Simulation summary

Task: estimate the DFT (r2SCAN) result for a neutral Nb vacancy (site 2 of 3) in TaNb3V2C3 (P3m1) (36-atom cell).
Answer: density of states within about 0.4 eV of the Fermi energy 0.487 states/eV per atom

Task: estimate the vdW-DF3-opt1 result for a neutral vacancy on the Ga sublattice in rhombohedral La2Ir3Ga intermetallic (R-3m) (24-atom cell).
Answer: density of states within about 0.4 eV of the Fermi energy 0.561 states/eV per atom

Q: What does r2SCAN+rVV10 give for neutral antisite Y on the La sublattice in tetragonal lanthanum yttrium oxide La2Y2O (P4/mmm) (30-atom cell)?
A: The density of states within about 0.4 eV of the Fermi energy is 0.946 states/eV per atom.

Q: What does DFT (PBEsol) give for monoclinic Pt12Si3Ge (Cm)?
A: The density of states within about 0.4 eV of the Fermi energy is 0.342 states/eV per atom and the formation energy referenced to the C2/m phases of Pt3Si and Pt3Ge is 3.233 meV/atom.

Q: What does DFT (r2SCAN) give for a neutral Cu self-interstitial in tetragonal barium silver copper fluoride BaAg2CuF8 (I-4) (24-atom cell) (remark: doubtful)?
A: The density of states within about 0.4 eV of the Fermi energy is 0.239 states/eV per atom, the spin polarization near EF is -14.37 % and the total magnetization of the cell is 3.001 μ_B.

Q: What does hybrid DFT (HSE06) give for monoclinic YNiAu intermetallic (P21/c)?
A: The density of states within about 0.4 eV of the Fermi energy is 0.492 states/eV per atom.

Task: estimate the DFT (PBEsol) result for a substitutional Ga impurity at the Si site (next to 2 Hf, 2 Mo and 2 Pt) in monoclinic hafnium molybdenum platinum silicide HfMoPt4Si6 (Pm) (1 in 12).
Answer: density of states within about 0.4 eV of the Fermi energy 0.321 states/eV per atom

Q: What does DFT (PBEsol) give for Li substituting for Cu in Cu3Zn (Pm-3m) (1 in 24)?
A: The density of states within about 0.4 eV of the Fermi energy is 0.279 states/eV per atom.

Task: estimate the MS1 result for a neutral N interstitial in ZrNb2MoN4 (P3m1) (32-atom cell).
Answer: density of states within about 0.4 eV of the Fermi energy 0.307 states/eV per atom

Task: estimate the DFT (PBEsol) result for hexagonal Ni3In intermetallic (P63/mmc).
Answer: density of states within about 0.4 eV of the Fermi energy 1.157 states/eV per atom, spin polarization near EF -20.51 % and largest atomic spin magnetic moment 0.188 μ_B

Task: estimate the TM result for a substitutional In impurity at the Si site in tetragonal Zr2Si (dizirconium silicide) (I4/mcm) (1 in 8).
Answer: density of states within about 0.4 eV of the Fermi energy 0.676 states/eV per atom

Q: What does DFT-LDA give for a (010) slab of orthorhombic TiIr intermetallic (Cmcm) (12.2 Å film)?
A: The density of states within about 0.4 eV of the Fermi energy is 1.024 states/eV per atom.

Q: What does DFT (PBEsol) give for tetragonal Sn3Sb2As (I4/mmm)?
A: The density of states within about 0.4 eV of the Fermi energy is 0.464 states/eV per atom.

Task: estimate the optB88-vdW result for a substitutional Cr impurity at the Co site in cubic Laves phase NbCo2 (1 in 16).
Answer: density of states within about 0.4 eV of the Fermi energy 1.486 states/eV per atom

Task: estimate the DFT (r2SCAN) result for Hf substituting for Al in NiAs-type AlAs (P63/mmc) (1 in 18) (remark: doubtful).
Answer: density of states within about 0.4 eV of the Fermi energy 0.111 states/eV per atom

Q: What does MS-B86bl give for hexagonal La6PtMg2 intermetallic (P-62m)?
A: The density of states within about 0.4 eV of the Fermi energy is 1.134 states/eV per atom.

Q: What does DFT (PBEsol) give for a substitutional Nb impurity at the Ti site in hexagonal Ti2GeN (P63/mmc) (1 in 16)?
A: The density of states within about 0.4 eV of the Fermi energy is 0.535 states/eV per atom.

Q: What does HSEsol give for Au substituting for Sn in A15 Nb3Sn (Pm-3n) (1 in 8)?
A: The density of states within about 0.4 eV of the Fermi energy is 0.873 states/eV per atom.

Task: estimate the DFT (PBEsol) result for a substitutional P impurity at the As site in hexagonal SrRh6GeAs3 (P-6m2) (1 in 9).
Answer: density of states within about 0.4 eV of the Fermi energy 0.457 states/eV per atom

Q: What does DFT (PBEsol) give for a substitutional Sb impurity at the Bi site (9-fold site) in orthorhombic strontium bismuth oxide Sr5Bi3O (Fmmm) (1 in 12) (remark: doubtful: the cells may differ in a second way, such as a distortion that only some of them made, so their differences needn't come from the stated change)?
A: The density of states within about 0.4 eV of the Fermi energy is 0.217 states/eV per atom.

Q: What does TM give for trigonal Sc2C (discandium carbide) (P-3m1)?
A: The density of states within about 0.4 eV of the Fermi energy is 0.797 states/eV per atom.

Q: What does HSE12s give for a substitutional Nb impurity at the Zr site in rhombohedral Zr2V3W intermetallic (R-3m) (25% Nb)?
A: The density of states within about 0.4 eV of the Fermi energy is 1.117 states/eV per atom.

Q: What does DFT (PBEsol) give for a neutral Zr self-interstitial in tetragonal scandium zirconium selenide Sc6ZrSe8 (I4/mmm) (30-atom cell)?
A: The density of states within about 0.4 eV of the Fermi energy is 0.521 states/eV per atom.

Task: estimate the DFT (r2SCAN) result for Hf5Zr2N2 (C2/m).
Answer: density of states within about 0.4 eV of the Fermi energy 0.805 states/eV per atom